Computed values

Zr₂Zn₃ (P4/mbm), neutral point defect V_{Zn} (4-fold site), 30-site supercell
functional: r²SCAN
density of states within about 0.4 eV of the Fermi level: 0.484 states/eV per atom

Sn₂Si₄C₅Ge (P2), neutral point defect V_{C} (site 1 of 3), 24-site supercell, all Δμ = 0 relative to the elemental phases
functional: r²SCAN
formation energy: -0.97 eV

La₃Pt₃InSn₂ (Amm2)
functional: r²SCAN
volume: 23.9 Å³ per atom

Ba₂Au₃Si (Pmm2), neutral point defect V_{Ba} (next to 8 Au and 4 Si), 24-site supercell
functional: MS-PBEl
density of states within about 0.4 eV of the Fermi level: 0.518 states/eV per atom

Sc₅ZrIn₄ (P4/mmm)
functional: r2SCAN+SOC
density of states within about 0.2 eV of the Fermi level: 0.764 states/eV per atom

LaYAgZn (F-43m)
functional: r²SCAN
density of states within about 0.2 eV of the Fermi level: 0.800 states/eV per atom
mean Fermi velocity: 3.740 10⁵ m/s

BaSr₂S₃ (C2/c)
functional: GGA-PBEsol
formation energy: -2.18 eV per atom

YSc₂Hf₃N₆ (C2/m)
functional: BEEF-vdW
computed band gap: 0.00 eV

MoAl4 (Cm), Bi substituting for Al (site 1 of 7), 2.08% Bi
functional: GGA-PBEsol
density of states within about 0.4 eV of the Fermi level: 0.300 states/eV per atom

NbVO5 (P4/nmm), (100) surface, 13.5 Å film
functional: GGA-PBEsol
electron affinity: 5.72 eV

HfPdCu (P4/mmm)
functional: GGA-PBEsol
volume: 15.6 Å³ per atom

MgZn7S4Se4 (P1)
functional: r2SCAN+D3(BJ)
computed widest gap near the Fermi level: 2.251 eV
computed gap between filled and empty levels: 2.251 eV

Rb2KCu3P2 (R-3m)
functional: PET-OMAD-S (machine-learned potential)
elastic constant C44: 10.58 GPa
highest zone-centre vibration of the computed cell: 366.5 cm⁻¹
Poisson's ratio (Hill average): 0.366
longitudinal speed of sound in a polycrystal: 2.972 km/s
transverse speed of sound in a polycrystal: 1.367 km/s
elastic Debye temperature: 158.1 K

KAlSeS (C2)
functional: GGA-PBEsol
mean electron effective mass: 0.29 electron masses

K3RbCu2Au2Cl4Br8 (P-4m2)
functional: GGA-PBEsol
remark: doubtful: two programs disagree under PBEsol
computed band gap: 0.26 eV

SnGe4Si7 (P3m1), neutral Sn interstitial, 36-atom cell
functional: HSE
computed gap between filled and empty levels: 0.000 eV

Sr2CaAu2 (P4/mbm), (100) surface, 12.1 Å film
functional: GGA-PBEsol
density of states within about 0.2 eV of the Fermi level: 0.622 states/eV per atom

A15 Mo₃Al, point defect Ag_{Mo}, 1 out of 24
functional: HSE
substitution energy: 2.96 eV

Mg₂ZnCdS₃Se (P4/mmm)
functional: HSE
volume: 18.8 Å³ per atom

(110)-oriented Ti₈C₃N₂ surface (C2/m), film thickness 15.4 Å
functional: GAM
density of states within about 0.2 eV of the Fermi level: 0.715 states/eV per atom

MnRh₆Cd₄In (Amm2)
functional: GGA-PBEsol
formation energy: -0.11 eV per atom

VPd, (001) film, about 12 Å thick, with Ag for the outermost Pd
functional: r²SCAN
remark: doubtful
density of states within about 0.2 eV of the Fermi level: 1.125 states/eV per atom

TiTe (I41md), neutral C interstitial, 36-atom cell, Ti-rich
functional: HSE
remark: doubtful: it includes the strain energy of another functional's geometry
formation energy: 1.93 eV

V6PtNi (Pm-3), Co substituting for Ni, 1 in 4
functional: SCAN+rVV10
density of states within about 0.4 eV of the Fermi level: 1.135 states/eV per atom